Calculated properties

Within DFT-PBEsol, Al3PAs2 in P3m1 is found to have a bulk elastic modulus of 77 GPa.

Experimentally, CdSe (wurtzite, P63mc) at ambient pressure has a band gap of 1.75 eV (300 K). wurtzite CdSe in P63mc, #186 (at 0.5 GPa) was studied in DFT-HSE06, where its computed electronic band gap equals 1.6 eV.

half-Heusler NaZnSb was studied in PET-OMat-S (machine-learned potential), where its bulk elastic modulus equals 38 GPa.

Within DFT-PBEsol, tetragonal CrMoNi8 in P4/m, #83 is found to have a bulk elastic modulus of 252 GPa.